First-principles data

1. ScCuAl [P-62m]: PBEsol, quasi-harmonic to first order mean linear thermal expansivity at 300 K calculated with the PBEsol functional 11.3 ppm/K, DFT-PBEsol average linear TEC in the range 300–1000 K 12.3 ppm/K, PBEsol Grüneisen parameter γ at 300 K 1.46
2. CaIn4Ir [Pmma]: PBEsol, quasi-harmonic to first order mean linear thermal expansivity at 300 K calculated with the PBEsol functional 13.9 ppm/K, DFT-PBEsol average linear TEC in the range 300–1000 K 14.3 ppm/K, PBEsol Grüneisen parameter γ at 300 K 1.69, isochoric thermal pressure coefficient at 300 K calculated with the PBEsol functional 3.00 MPa/K
3. YBe2 [Fd-3m]: PBEsol, quasi-harmonic to first order mean linear thermal expansivity at 300 K calculated with the PBEsol functional 17.4 ppm/K, DFT-PBEsol average linear TEC in the range 300–1000 K 19.6 ppm/K, PBEsol Grüneisen parameter γ at 300 K 1.59, isochoric thermal pressure coefficient at 300 K calculated with the PBEsol functional 3.85 MPa/K
4. CuScSn [P6_3mc]: PBEsol, quasi-harmonic to first order mean linear thermal expansivity at 300 K calculated with the PBEsol functional 11.7 ppm/K, DFT-PBEsol average linear TEC in the range 300–1000 K 12.2 ppm/K, PBEsol Grüneisen parameter γ at 300 K 1.53, isochoric thermal pressure coefficient at 300 K calculated with the PBEsol functional 3.24 MPa/K
5. LaBC5 [Amm2]: PBEsol, quasi-harmonic to first order mean linear thermal expansivity at 300 K calculated with the PBEsol functional 5.3 ppm/K, DFT-PBEsol average linear TEC in the range 300–1000 K 6.5 ppm/K, PBEsol Grüneisen parameter γ at 300 K 1.14, isochoric thermal pressure coefficient at 300 K calculated with the PBEsol functional 2.18 MPa/K
6. Cu3LiZn2 [P-3m1]: PBEsol, quasi-harmonic to first order mean linear thermal expansivity at 300 K calculated with the PBEsol functional 20.1 ppm/K, PBEsol Grüneisen parameter γ at 300 K 2.03, isochoric thermal pressure coefficient at 300 K calculated with the PBEsol functional 6.40 MPa/K
7. PrBr3 (praseodymium bromide) [P6_3/m]: PBEsol, quasi-harmonic to first order mean linear thermal expansivity at 300 K calculated with the PBEsol functional 19.4 ppm/K, PBEsol Grüneisen parameter γ at 300 K 1.34
8. AsNbSi [P4/nmm]: PBEsol, quasi-harmonic to first order mean linear thermal expansivity at 300 K calculated with the PBEsol functional 7.2 ppm/K, DFT-PBEsol average linear TEC in the range 300–1000 K 8.0 ppm/K, PBEsol Grüneisen parameter γ at 300 K 1.53
9. NbP2 (niobium diphosphide) [C2/m]: PBEsol, quasi-harmonic to first order mean linear thermal expansivity at 300 K calculated with the PBEsol functional 5.2 ppm/K, DFT-PBEsol average linear TEC in the range 300–1000 K 5.9 ppm/K, PBEsol Grüneisen parameter γ at 300 K 1.12
10. Al3B4N [Cm]: PBEsol, quasi-harmonic to first order mean linear thermal expansivity at 300 K calculated with the PBEsol functional 5.5 ppm/K, DFT-PBEsol average linear TEC in the range 300–1000 K 8.0 ppm/K, PBEsol Grüneisen parameter γ at 300 K 1.05
11. delta-Ga3Ni5: PBEsol, quasi-harmonic to first order mean linear thermal expansivity at 300 K calculated with the PBEsol functional 12.7 ppm/K, DFT-PBEsol average linear TEC in the range 300–1000 K 13.4 ppm/K, PBEsol Grüneisen parameter γ at 300 K 2.06, isochoric thermal pressure coefficient at 300 K calculated with the PBEsol functional 7.01 MPa/K
12. rocksalt zirconium monophosphide: PBEsol, quasi-harmonic to first order mean linear thermal expansivity at 300 K calculated with the PBEsol functional 8.5 ppm/K, DFT-PBEsol average linear TEC in the range 300–1000 K 9.3 ppm/K, PBEsol Grüneisen parameter γ at 300 K 1.77